* reaction Ti(CH3)2Cp2* + H* → Ti(CH3)Cp2* + CH4* on Al-terminated Al3Ti(110): RPBE//rev-vdW-DF2 (remark: this method puts whole depositions too far uphill) reaction energy (each species adsorbed separately) -0.67 eV
* CCCHCHCC(ads) → CCCHCCC(ads) + H(ads) on IrAl(110) with mixed Al/Ir termination: r²SCAN+rVV10//rev-vdW-DF2 (remark: not checked against measurements) reaction energy (each species adsorbed separately) 1.01 eV
* reaction Ti(CH3CH(CH3)O)N* → Ti(CH3CH(CH3)O)* + N* on N/Ti-terminated TiN(100): optB88-vdW//rev-vdW-DF2 (remark: this method puts whole depositions too far uphill) reaction energy (each species adsorbed separately) 3.01 eV
* the reaction SiI2N(C(CH3)(NCH(CH3)2))(CH(CH3)2)* → iPr-amd* + SiI2* on Si-terminated CoSi2(111), iPr-amd: N,N'-diisopropylacetamidinate: optB88-vdW//rev-vdW-DF2 (remark: not checked against measurements) reaction energy (each species adsorbed separately) -0.06 eV
* reaction Ni(EtCp)* → Ni(cyclo[C(CHCH3)CHCHCHCH])* + H* on Ni-terminated δ-Ni2Si(100) (axes b < a < c): r²SCAN+rVV10//rev-vdW-DF2 (remark: this method puts whole depositions too far uphill) reaction energy (each species adsorbed separately) -0.21 eV
* the reaction CH3C(CH)O* → CH3CO* + CH* on W(110): optB88-vdW//rev-vdW-DF2 (remark: not checked against measurements) reaction energy (each species adsorbed separately) -0.81 eV
* amorphous HfO2 surface with an OH density of 6.7 nm⁻², reaction Hf(NMe2)4 → HfC8H24N4(H)* (in which the surface's O-H bond parts, with what it took from the surface in brackets; Hf(NMe2)4 = tetrakis(dimethylamido)hafnium) at a full inhibitor layer of trimethoxy(phenyl)silane (bound by SiPh(OMe)3 + H* → SiC8H11O2* + CH4O; 2.5 per nm²), cell footprint 1.19 nm²: ωB97M-V//r²SCAN+rVV10 (remark: not checked against measurements; a product has no bond to the surface, and might desorb; a surface atom is drawn up, over an unknown barrier; one patch of a glass that a learned potential made) reaction energy (from the separated reactants to the adsorbed products) 0.58 eV
* amorphous Si3N4 surface with 4.3 NH2 nm⁻² and 4.3 NH nm⁻², reaction [C5H7O2]* + Mo(PhEt)2 → [C5H7O2]Mo(PhEt)* + PhEt (Mo(PhEt)2 = bis(ethylbenzene)molybdenum) at a full inhibitor layer of acetylacetone (enol) (bound by Hacac + NH2* → C5H7O2* + NH3; 3.4 per nm²), less one molecule per cell,, cell footprint 1.16 nm²: rev-vdW-DF2//r²SCAN+rVV10 (remark: not checked against measurements; its edge-sharing tetrahedra may be unusually reactive; one patch of a glass that a learned potential made; the slab has a lower form) reaction energy (from the separated reactants to the separated products) 0.35 eV
* elementary step CO2* → CO* + O* on β-Mo2N(001) (Mo/N termination): optB88-vdW//rev-vdW-DF2 (remark: not checked against measurements) reaction energy (each species adsorbed separately) -0.23 eV
* OSG (SiCOH) with one methyl group per Si atom (modeled as Si22C22O33H66), reaction Si-CH3 + NH3 → Si-NH2 + CH4 of one molecule with one Si-CH3 bond, lowest obtained in a survey of bonds of the same type: r²SCAN on r²SCAN+rVV10 geometries (remark: the same calculation in r2SCAN+rVV10 missed its lab check on reaction energies; the glass is a bond-switching model) reaction energy (from the free gas and the empty glass, with the by-product removed to the gas, negative if favourable) -0.84 eV
* reaction Al(CH3CH(CH2)CH3)Cl* → AlCl* + CH3CH(CH2)CH3* on Al-terminated θ-CuAl2(001): RPBE//rev-vdW-DF2 (remark: this method puts whole depositions too far uphill) reaction energy (each species adsorbed separately) 0.34 eV
* a-Ta3N5, reaction Ta-N + H2O → Ta-OH + H-N of one molecule with one Ta-N bond, scission of a representative 2.17 Å bond, with 7 N around the attacked tantalum and 3 Ta around the leaving nitrogen, whose other bonds lie 98° and 100° from it: PBE0-D3(BJ) on r²SCAN+rVV10 geometries (remark: the same calculation in r2SCAN+rVV10 missed its lab check on reaction energies; a learned potential made the glass; other bonds change too; the search is unsure in glasses with a metal; the molecule falls apart with no barrier; the attacked bond doesn't fully break) reaction energy (from the free gas and the empty glass, negative if favourable) -1.11 eV
* scission of surface-bound Al(CH3)Cl into surface-bound AlCl and CH3 on Ni(111): optB88-vdW//rev-vdW-DF2 (remark: this method puts whole depositions too far uphill) reaction energy (each species adsorbed separately) -0.05 eV
* clean Mo(110), reaction Mo(NMe2)4 → C8H23MoN4* + H* (by C-H scission; Mo(NMe2)4 = tetrakis(dimethylamido)molybdenum), cell footprint 1.12 nm²: RPBE//r²SCAN+rVV10 (remark: not checked against measurements; other bonds change too) reaction energy (from the separated reactants to the adsorbed products, with the surface annealed) -1.47 eV
* reaction Ru(CH3)Cl(CO)3* + H* → RuCl(CO)3* + CH4* on the Ru(0001) surface: RPBE//rev-vdW-DF2 (remark: this method puts whole depositions too far uphill) reaction energy (each species adsorbed separately) -0.64 eV
* SiH2I2* dissociation into SiHI2* and H* on the Si-terminated C49-TiSi2(021) surface (a < c < b): rev-vdW-DF2 (remark: not checked against measurements; the surface itself rearranges) reaction energy (each species adsorbed separately) -1.32 eV
* H2O(a) → OH(a) + H(a) on the Rh(111) surface with a preadsorbed oxygen density of 7.9 atoms/nm², 1.01 nm² of surface per periodic cell: RPBE//rev-vdW-DF2 (remark: not checked against measurements; the layer rearranges into a higher form than its reference, and a lower one may exist; the search may have missed a lower arrangement of the layer) reaction energy (each species adsorbed separately) 1.21 eV
* breakdown of CoH(PF2)(PF3) already adsorbed on Al/Co-terminated CoAl(110) into CoH(PF2)* and PF3*: rev-vdW-DF2 (remark: this method puts whole depositions too far uphill) reaction energy (each species adsorbed separately) -0.02 eV
* amorphous SiO2 surface with an OH density of 4.1 nm⁻², reaction O-SiH(NMe2)2* + H2O → O-SiH(NMe2)(OH)* + HNMe2 (co-reactant's ligand exchange; following O-H* + SiH(NMe2)3 → O-SiH(NMe2)2* + HNMe2; the grafted Si is bonded to one O of the surface), cell cross-section 1.45 nm² parallel to the surface: HSE06-D3(BJ)//r²SCAN+rVV10 (remark: not checked against measurements; one patch of a glass that a learned potential made; the by-product is still bonded) reaction energy (from the separated reactants to the adsorbed products, before desorption) -0.39 eV, desorption energy of the gaseous product 0.18 eV
* reaction AlCl* → Al* + Cl* on Al/Ni-terminated NiAl(110) precovered with 10.7 O per nm², 0.94 nm² of surface per periodic cell: RPBE//rev-vdW-DF2 (remark: this method puts whole depositions too far uphill; the surface itself rearranges) reaction energy (each species adsorbed separately) 1.72 eV
* reaction Pt(MeCp)(CH2)(CH3)2* → Pt(MeCp)(CH3)2* + CH2* on Pt(111): rev-vdW-DF2 (remark: this method puts whole depositions too far uphill) reaction energy (each species adsorbed separately) -0.48 eV
* the reaction CH4* → CH3* + H* on Si-terminated Mo3Si(110): RPBE//rev-vdW-DF2 (remark: not checked against measurements) reaction energy (each species adsorbed separately) 0.45 eV
* Si27C18O45H54 model of organosilicate glass (SiCOH) with a methyl-to-silicon ratio of 2:3, reaction Si-CH3 + HCl → Si-Cl + CH4 of one molecule with one Si-CH3 bond, for one 1.84 Å Si–C bond selected for low transition-state energy, attacked Si coordinated by 3 O and 1 C, leaving C by 3 H and 1 Si, at 109°, 112° and 112° to the breaking bond: rev-vdW-DF2 on r²SCAN+rVV10 geometries (remark: the same calculation in r2SCAN+rVV10 missed its lab check on reaction energies; the glass is a bond-switching model) reaction energy (from the free gas and the empty glass, with the by-product removed to the gas, negative if favourable) -1.02 eV
* elementary step AlH3(N(CH3)3)* → AlH2(N(CH3)3)* + H* over the Al-terminated Al3Ta(110) slab: rev-vdW-DF2 (remark: this method puts whole depositions too far uphill) reaction energy (each species adsorbed separately) 0.34 eV
* surface reaction Ta(NH2)Cl4* → TaCl4* + NH2* on the N termination of ε-phase TaN(10-11): rev-vdW-DF2 (remark: this method puts whole depositions too far uphill; a bond is so stretched that an adsorbate may be little more than its pieces) reaction energy (each species adsorbed separately) -1.04 eV
* H-transfer step from adsorbed OOH to the Cu(111) surface, OOH* → O2* + H*: r²SCAN+rVV10//rev-vdW-DF2 (remark: not checked against measurements) reaction energy (each species adsorbed separately) 0.37 eV
* Ge(111), with one Cl on each top Ge atom, etch step (*Ge)3GeCl + NH3(g) → (*Ge)3Ge(NH2) + HCl(g) (NH3 replacing Cl), 1.25 nm² cell: HSE06-D3(BJ)//r²SCAN+rVV10 (remark: not checked against measurements; other bonds change too) reaction energy (from the separated reactants to the separated products) 0.62 eV, reaction energy (from the separated reactants to the adsorbed products, before desorption) 0.33 eV, desorption energy of the gaseous product 0.30 eV
* CHC(ads) → C2(ads) + H(ads) on HfN(100) with mixed Hf/N termination: optB88-vdW//rev-vdW-DF2 (remark: not checked against measurements; the program warned about an electronic state) reaction energy (each species adsorbed separately) 0.29 eV
* SiCl3CH3* → SiCl2CH3* + Cl* step on ruthenium/silicon-terminated CsCl-type RuSi(110): optB88-vdW//rev-vdW-DF2 (remark: not checked against measurements) reaction energy (each species adsorbed separately) -0.75 eV
* reaction CHCHCCHO* + O* → CHCHCCO* + OH* on the Ir(111) surface: RPBE//rev-vdW-DF2 (remark: not checked against measurements) reaction energy (each species adsorbed separately) -0.03 eV
* amorphous Al2O3 surface with an OH density of 7.2 nm⁻², reaction [C6H6N]* + Mo(PhEt)2 → [C6H6N]Mo(PhEt)* + PhEt (Mo(PhEt)2 = bis(ethylbenzene)molybdenum) at a full inhibitor layer of aniline (bound by aniline + OH* → C6H6N* + H2O; 4.5 per nm²), less one molecule per cell,, cell footprint 1.11 nm²: HSE06-D3(BJ)//r²SCAN+rVV10 (remark: not checked against measurements; one patch of a glass that a learned potential made; the slab has a lower form) reaction energy (from the separated reactants to the separated products) 1.20 eV
* reaction Si3H8* + Br* → SiH3SiH2SiH2* + HBr* on Si-terminated tetragonal WSi2(112): r²SCAN+rVV10//rev-vdW-DF2 (remark: not checked against measurements) reaction energy (each species adsorbed separately) 0.65 eV